compound & symmetry & system & functional & remark & result \\
\hline
wurtzite GaN & P63mc & Al on Ga's site next to a vacancy of Ga, charge 0, spin 3/2, about Cs symmetry, nucleus: N with 3 Ga at 1.92 to 1.93 Å, with the most spin, mean of 2 alike & r2SCAN on HSE06 geometries & in a test radical the isotropic part was over 25% off the all-electron value & isotropic ¹⁴N hyperfine coupling a 18.4 MHz; axial ¹⁴N hyperfine coupling b (A∥ = a + 2b) 10.6 MHz \\
beta-Si$_{3}$N$_{4}$ & P6$_{3}$/m, No. 176 & nearest-neighbor B$_\text{Si}$–B$_\text{Si}$ pair, charge -1, spin 1/2, about Cs symmetry, nucleus: N with 2 B at 1.71 to 1.73 Å and 1 Si at 1.81 Å, with the most spin & r2SCAN on HSE06 geometries & in a test radical the isotropic part was over 25% off the all-electron value & isotropic ¹⁴N hyperfine coupling a 60.4 MHz; axial ¹⁴N hyperfine coupling b (A∥ = a + 2b) 39.1 MHz \\
low quartz (SiO$_{2}$) & - & nearest-neighbor N$_\text{O}$–As$_\text{Si}$ pair, charge +1, spin 1/2, about C1 symmetry, nucleus: N with 1 As at 1.76 Å and 1 Si at 1.76 Å, part of the defect and with the most spin & PBEsol on HSE06 geometries & - & isotropic ¹⁴N hyperfine coupling a 17.3 MHz; axial ¹⁴N hyperfine coupling b (A∥ = a + 2b) 35.9 MHz; quadrupole coupling eQVzz/h of ¹⁴N -4.77 MHz; net spin on the atom (in its Voronoi cell) 0.780 electrons \\
sinoite (Si$_{2}$N$_{2}$O) & - & nearest-neighbor v$_\text{Si}$–v$_\text{O}$ pair, charge -3, spin 1/2, about C1 symmetry, nucleus: N with 3 Si at 1.72 to 1.76 Å, 1.76 Å from the atom with the most spin & HSE06 & - & isotropic ¹⁴N hyperfine coupling a 30.7 MHz; axial ¹⁴N hyperfine coupling b (A∥ = a + 2b) 4.45 MHz; quadrupole coupling eQVzz/h of ¹⁴N -2.09 MHz; field-gradient asymmetry η 0.15; net spin on the atom (in its Voronoi cell) 0.089 electrons; net s spin on the atom (in its PAW sphere) 0.011 electrons \\
wurtzite AlN & - & nearest-neighbor v$_\text{Al}$–O$_\text{N}$ pair, charge +1, spin 3/2, about Cs symmetry, nucleus: N with 4 Al at 1.89 Å, 2.87 Å from the atom with the most spin, mean of 2 alike & DD-PBE0 on HSE06 geometries & a state with opposed spins is lower; the ground state is unsure & isotropic ¹⁴N hyperfine coupling a 1.31 MHz; axial ¹⁴N hyperfine coupling b (A∥ = a + 2b) 0.87 MHz; quadrupole coupling eQVzz/h of ¹⁴N 0.16 MHz; net spin on the atom (in its Voronoi cell) 0.044 electrons \\
α-Al2O3 & R-3c & C on O's site next to N on O's site, charge +2, spin 1/2, about C1 symmetry, nucleus: N with 1 C at 1.41 Å and 4 Al at 1.92 to 2.25 Å, part of the defect, 1.41 Å from the atom with the most spin & PBEsol on HSE06 geometries & - & isotropic ¹⁴N hyperfine coupling a -0.11 MHz; axial ¹⁴N hyperfine coupling b (A∥ = a + 2b) 7.61 MHz; quadrupole coupling eQVzz/h of ¹⁴N 2.54 MHz; net spin on the atom (in its Voronoi cell) 0.144 electrons \\
B4 ZnO & - & nearest-neighbor N$_\text{O}$–N$_\text{O}$ pair, charge +1, spin 1/2, about C1 symmetry, nucleus: N with 1 N at 1.18 Å and 2 Zn at 2.10 to 2.11 Å, part of the defect, 1.18 Å from the atom with the most spin & r2SCAN on HSE06 geometries & this charge is never the stable one; in a test radical the isotropic part was over 25% off the all-electron value & isotropic ¹⁴N hyperfine coupling a 13.1 MHz; axial ¹⁴N hyperfine coupling b (A∥ = a + 2b) 19.9 MHz \\
monoclinic InGaZnO$_{4}$ & P2/m, No. 10 & nearest-neighbor N$_\text{O}$–Al$_\text{Zn}$ pair, Ga and Zn ordered in rows, charge +1, spin 1/2, on the O site with 2 Ga and 2 Zn at a mean 2.03 Å, about Cs symmetry, nucleus: N with 1 Al at 1.91 Å and 2 Ga at 1.96 to 1.97 Å, part of the defect and with the most spin & PBEsol on HSE06 geometries & - & isotropic ¹⁴N hyperfine coupling a 23.1 MHz; axial ¹⁴N hyperfine coupling b (A∥ = a + 2b) 34.2 MHz; quadrupole coupling eQVzz/h of ¹⁴N 3.67 MHz; net spin on the atom (in its Voronoi cell) 0.732 electrons \\